Q: What does PBE give for Co2PtPdNi4 in Pmmm?
A: The DOS near E_F (about ±0.2 eV) is 1.412 states/eV per atom, the spin polarization near the Fermi level is -76.61 % and the maximum site-projected spin moment is 1.799 Bohr magnetons.

Q: What does vdW-DF give for PdNi3Si4 in Pm (+0.75% biaxial strain in the (100) plane)?
A: The DOS near E_F (about ±0.2 eV) is 0.288 states/eV per atom.

Task: estimate the PBE result for ordered Si0.5Ge0.25Sn0.25 in Pmma (-0.8% uniaxial strain along [100]).
Answer: DOS near E_F (about ±0.2 eV) 0.121 states/eV per atom, E(ε) − E(0) 0.386 meV/atom and uniaxial stress (+ tensile, − compressive) -0.545 GPa

Task: estimate the PBE result for Pt3Ga2Sn2 in Cm.
Answer: DOS near E_F (about ±0.2 eV) 0.407 states/eV per atom

Task: estimate the LDA result for Hf2Ta in P-3m1.
Answer: DOS near E_F (about ±0.2 eV) 1.401 states/eV per atom

Q: What does r2SCAN+rVV10 give for ScB3N4 in Imm2?
A: The DOS near E_F (about ±0.2 eV) is 0.155 states/eV per atom.

Q: What does SCAN give for Mg3Si in P63/m (remark: doubtful: the k-mesh, or the interpolation on it, may be too coarse)?
A: The DOS near E_F (about ±0.2 eV) is 0.360 states/eV per atom.

Task: estimate the PBEsol result for AlB2-type NbB2 in P6/mmm (+1% uniaxial strain along [1-100]).
Answer: DOS near E_F (about ±0.2 eV) 0.328 states/eV per atom, Fermi velocity averaged over the Fermi surface 8.264 10⁵ m/s, E(ε) − E(0) 1.588 meV/atom and uniaxial stress (+ tensile, − compressive) 5.246 GPa

Task: estimate the PBEsol result for a two-dimensional (2D) nanosheet of TaSn3Se8 (+3% biaxial strain in its plane) (remark: doubtful).
Answer: DOS near E_F (about ±0.2 eV) 0.264 states/eV per atom

Task: estimate the r²SCAN result for BaHfInSi2 in Cmmm (at 1.5 GPa).
Answer: DOS near E_F (about ±0.2 eV) 0.350 states/eV per atom

Q: What does PBEsol give for hcp Pt?
A: The DOS near E_F (about ±0.2 eV) is 1.715 states/eV per atom and the Fermi velocity averaged over the Fermi surface is 3.548 10⁵ m/s.

Task: estimate the PBEsol+D3(BJ) result for In2CuSn in C2/m (at 0.5 GPa).
Answer: DOS near E_F (about ±0.2 eV) 0.378 states/eV per atom and Fermi velocity averaged over the Fermi surface 11.40 10⁵ m/s

Q: What does rSCAN give for ordered Si0.5Sn0.5 in Iba2?
A: The DOS near E_F (about ±0.2 eV) is 0.160 states/eV per atom.

Task: estimate the optB88-vdW result for RuCoNiSi6 in P3m1 (-0.75% biaxial strain in the (0001) plane).
Answer: DOS near E_F (about ±0.2 eV) 0.386 states/eV per atom

Q: What does PBEsol+D3(BJ) give for LiAg2Pb in Fm-3m?
A: The DOS near E_F (about ±0.2 eV) is 0.254 states/eV per atom and the Fermi velocity averaged over the Fermi surface is 9.685 10⁵ m/s.

Q: What does r2SCAN+rVV10 give for SnSi4C3Ge2 in R3m?
A: The DOS near E_F (about ±0.2 eV) is 0.146 states/eV per atom.

Q: What does rev-vdW-DF2 give for YNbSe2Te2 in P-6m2 (remark: doubtful)?
A: The DOS near E_F (about ±0.2 eV) is 0.993 states/eV per atom.

Q: What does BLYP give for MoCo2 in Fd-3m?
A: The DOS near E_F (about ±0.2 eV) is 1.668 states/eV per atom, the spin polarization near the Fermi level is -18.88 % and the maximum site-projected spin moment is 0.559 Bohr magnetons.

Task: estimate the r2SCAN+rVV10 result for TiWCN in R3m.
Answer: DOS near E_F (about ±0.2 eV) 0.319 states/eV per atom and Fermi velocity averaged over the Fermi surface 6.531 10⁵ m/s

Q: What does optB88-vdW give for CaMoS2Cl in I-4m2?
A: The DOS near E_F (about ±0.2 eV) is 0.570 states/eV per atom.

Q: What does PBEsol give for Se in C2/m (remark: doubtful: the k-mesh, or the interpolation on it, may be too coarse)?
A: The DOS near E_F (about ±0.2 eV) is 0.157 states/eV per atom.

Q: What does r²SCAN give for ordered SrPd2AsSb0.5P0.5 in P4mm (+1.6% biaxial strain in the (100) plane)?
A: The DOS near E_F (about ±0.2 eV) is 0.421 states/eV per atom, the E(ε) − E(0) is 4.843 meV/atom and the mean in-plane normal stress in the tension-positive convention is 2.436 GPa.

Q: What does PBE give for ZrMoPBr in Pmm2?
A: The DOS near E_F (about ±0.2 eV) is 0.379 states/eV per atom and the Fermi velocity averaged over the Fermi surface is 4.183 10⁵ m/s.

Task: estimate the PBEsol result for Rb2InCuCl6 in Fm-3m (-1.2% biaxial strain in the (001) plane).
Answer: DOS near E_F (about ±0.2 eV) 0.113 states/eV per atom, E(ε) − E(0) 0.934 meV/atom and mean in-plane normal stress in the tension-positive convention -0.568 GPa